Computed values

CuAuLi8 (I41/a), -0.5% biaxial strain in the (001) plane
functional: DFT (PBEsol)
density of states within about 0.4 eV of the Fermi level: 0.368 states/eV per atom
energy relative to the unstrained cell: 0.072 meV/atom
mean in-plane stress, positive in tension: -0.176 GPa

AgNiF4 (P21/c), spins 90° spiral
functional: PBEsol+U
density of states within about 0.4 eV of the Fermi level: 0.394 states/eV per atom
largest spin moment on one atom: 1.850 μB

VCo3 (P63/mmc), -1% biaxial strain in the (10-10) plane
functional: hybrid DFT (HSE06)
density of states within about 0.4 eV of the Fermi level: 0.329 states/eV per atom
energy relative to the unstrained cell: 4.053 meV/atom
mean in-plane stress, positive in tension: -6.335 GPa

La4Zn4Al3In (Pm), -1.5% uniaxial strain along [100]
functional: DFT (PBEsol)
density of states within about 0.4 eV of the Fermi level: 0.624 states/eV per atom
energy relative to the unstrained cell: 1.286 meV/atom
uniaxial stress, positive in tension: -1.220 GPa

Mg2Sn5S5Se2 (R3m), -2.4% biaxial strain in the (10-10) plane
functional: hybrid DFT (HSE06)
density of states within about 0.4 eV of the Fermi level: 0.037 states/eV per atom

triclinic intermetallic Ta$_{4}$Nb$_{7}$ (P$\bar{1}$), -1.5% biaxial strain in the (001) plane, other dimensions held
functional: BEEF-vdW
density of states within about 0.4 eV of the Fermi level: 1.393 states/eV per atom

orthorhombic vanadium cadmium oxide V$_{4}$CdO$_{10}$ (Amm2)
functional: DFT (r2SCAN)
density of states within about 0.4 eV of the Fermi level: 0.207 states/eV per atom
spin polarisation near the Fermi level: 88.01 %
largest spin moment on one atom: 0.699 μB

trigonal hafnium tantalum niobium oxide Hf$_{9}$Ta$_{2}$NbO$_{3}$ (P$\bar{3}$m1), -1.5% uniaxial strain along [0001]
functional: DFT (r2SCAN)
density of states within about 0.4 eV of the Fermi level: 0.544 states/eV per atom
energy relative to the unstrained cell: 3.691 meV/atom
uniaxial stress, positive in tension: -4.409 GPa